* NiAs-type palladium monotelluride, (0001) in-plane biaxial strain of +1%, no out-of-plane cell relaxation: GGA-PBEsol (remark: without LO-TO splitting) highest zone-center phonon frequency 183 cm⁻¹
* Ba$_2$Rh (P6$_3$mc, hexagonal): PET-OMat-S (machine-learned potential) (remark: without LO-TO splitting) highest zone-center phonon frequency 94 cm⁻¹
* Zr$_2$PdAl$_3$ (R$\bar{3}$m, rhombohedral), uniaxially strained by -1.5% along [1$\bar{1}$00]: PET-OMat-S (machine-learned potential) (remark: without LO-TO splitting) highest zone-center phonon frequency 453 cm⁻¹
* SrMg$_2$Zr$_2$O$_7$ (Imm2, orthorhombic): GGA-PBEsol (remark: without LO-TO splitting) highest zone-center phonon frequency 762 cm⁻¹